DFT results

compound, space group, theory, remark, result
AlC3W8, P422, MACE-MPA-0 (machine-learned potential), doubtful: the cell and its end members may not have kept one structure, energy relative to the composition-weighted average of W2Al and W2C in their I4/mcm forms 66.55 meV atom⁻¹
Bi2Mg4RbSb, P4/mmm, LDA, -, elastic modulus C13 13.17 GPa; elastic modulus C33 39.96 GPa; elastic modulus C44 7.44 GPa; Hill-averaged Poisson ratio 0.285; longitudinal acoustic velocity (polycrystalline average) 2.971 km/s; S-wave velocity of the polycrystalline material 1.628 km/s
CsK2Al3Bi3H3, R3, HSE06, -, ΔH_f -0.33 eV atom⁻¹
Cu2CdGeS2Se2, C2, PBEsol, -, ΔH_f -0.38 eV atom⁻¹